Calculations on a surface Mo atom (bonded to 10 Mo, and to Cl and Al of the adsorbate; 0.1 Å above the adsorbate-free surface's top heavy atom) beside reacted AlMe2Cl (split into C2H6Al (on Mo) and Cl (on Mo)) on clean Mo(110) (at a coverage of 0.89/nm²) with r2SCAN on r2SCAN+rVV10 geometries (remark: other products may be lower) yield an initial-state Bader charge of Mo (no core hole) of 0.10 e and a Q_Bader of Mo (final state, incl. core-hole charge) of -0.37 e.